Simulation summary

aqueous cleavage of the In-O bond of In(OH)2(H2O)-OZn(OH)(H2O)2 (a cluster model of an oxide of In, Ga, Zn or Sn, such as IGZO or ITO) by H2O2 (keeping its O-O bond), extra explicit waters: 3, etchant: 1 M, path: new group binds to the metal first by PBE0-D3(BJ)/SMD//B3LYP-D4 (remark: this method missed its lab check; in ωB97M-V/SMD it lies below a neighboring minimum, so is no barrier from that side; includes the metal's uptake of water; the metal may hold too few waters; forms with a further bridge, which can be much lower, were left out) → Gibbs energy of the second transition state relative to the separated reactants (H transfer, 25 °C) 0.2 kJ/mol
H3PO4-promoted Si–N hydrolysis of the silicon nitride model cluster Si(OH)3-NH2 in water, 3 additional explicit water molecules, 1 M etchant, associative mechanism by r2SCAN-D4/SMD//B3LYP-D4 (remark: this method missed its lab check; the change with temperature is unreliable; another of the molecules may react from a side branch more easily; ωB97M-V's Si-N barriers are far below those from measured etch rates) → log10 of the Eyring rate per bond in s⁻¹ (80 °C, 1 mol/L of etchant) 7.5, log10 of the Eyring rate per bond in s⁻¹ (160 °C, 1 mol/L of etchant) 8.1
monoclinic HfO2 (space group P21/c), pair made of a scandium-for-hafnium substitution and a lutetium-for-hafnium substitution, charge -1, spin 1/2, about C1 symmetry, nucleus: O with 3 Hf at 2.04 to 2.19 Å, 2.71 Å from the atom with the most spin by DD-PBE0 on HSE06 geometries (remark: this charge is never the stable one) → isotropic ¹⁷O hyperfine coupling a -10.6 MHz, axial ¹⁷O hyperfine coupling b (A∥ = a + 2b) -9.31 MHz, net spin on the atom (in its Voronoi cell) 0.053 electrons
clean (100)-oriented MgO surface, surface Mg atom (bonded to 5 O, and to Al of the adsorbate; 0.1 Å below the adsorbate-free surface's top heavy atom; one of 2 alike) beside the adsorbed product of the step AlMe3 → AlMe2* + Me*, adsorbate coverage of 0.71 per nm² by HSE06 ΔSCF on r2SCAN+rVV10 geometries (remark: its lab check passed, but had no case like this; the product may have lower forms) → core-level Mg 2p3/2 binding-energy shift (relative to the substrate's own line) 0.47 eV
aqueous reaction CH3C(O)OOH + H16GeOSi9 (SMILES O[Si]12[SiH2][SiH]3[SiH2][SiH]([SiH2][SiH]([SiH2]3)[GeH2]1)[SiH2]2) → CH3COOH + H16GeO2Si9 (SMILES O[Si]12[O][GeH2][SiH]3[SiH2][SiH]([SiH2][SiH]([SiH2]3)[SiH2]1)[SiH2]2), non-ionized species at 1 mol·L⁻¹ in pure water, solvent not modeled explicitly by PBE0-D3(BJ)/SMD//B3LYP-D4 (remark: checked against only a few measurements) → Gibbs energy of reaction at 25 °C -404.5 kJ/mol
interfacial Cu in the Ir(111)/N-TaN(0001) coincidence interface (N-terminated TaN, WC structure type), one impurity atom per 1.02 nm², near-coincidence match of 16:13 surface cells, in-plane rotation 13.9°, misfit accommodated by straining TaN 2.7% and 2.7% by r2SCAN (remark: not checked against measurements; an idealized interface, with no sites tried inside the TaN) → segregation energy from a substitutional site in bulk Ir (negative if bound) (most stable site) -0.88 eV
In-Ga-Zn oxide (amorphous, 2:1:1 metal atomic ratio), O atom (bonded to 1 In, 1 Ga and 2 Zn; 2.26 Å from the defect) at interstitial H (charge -1; as a hydroxyl; nearest metals Zn at 2.4 Å, Zn at 2.4 Å, Ga at 2.8 Å, In at 2.9 Å and Ga at 3.0 Å) by r2SCAN (remark: not checked against measurements; a learned potential made the glass; it may ionize in a larger cell; metals trap two of the electrons, and in HSE06 such forms are almost never as stable as charge +1; without the cell's charged background, about 0.2 eV higher per unit of positive charge; with the core hole its sign may differ) → initial-state O 1s binding-energy shift (relative to its element's mean in the defect-free film) -0.05 eV, initial-state O 1s binding-energy shift (relative to the same atom without the defect) 0.04 eV
(Nd, Al) co-substituted perovskite SrTiO3 (4 Nd on Sr sites and 4 Al on Ti sites per 8 formula units), one special quasirandom structure, stress-free, monoclinic Cc by DD-PBE0 on r2SCAN+rVV10 geometries (remark: not checked against measurements; 4f levels left out) → theoretical band gap 4.2 eV